DFT results

tetragonal YV₂Ru₂ in No. 139 by r2SCAN => Y-4d N(EF) per eV per Y atom 0.61, V-3d N(EF) per eV per V atom 0.92, Ru-4d N(EF) per eV per Ru atom 0.33
monoclinic Na₂Cr₂O₇·2H₂O in No. 4 by r2SCAN => nearest-neighbour O–H distance 0.97 Å, nearest-neighbour Cr–O distance 1.60 Å, nearest-neighbour Na–O distance 2.33 Å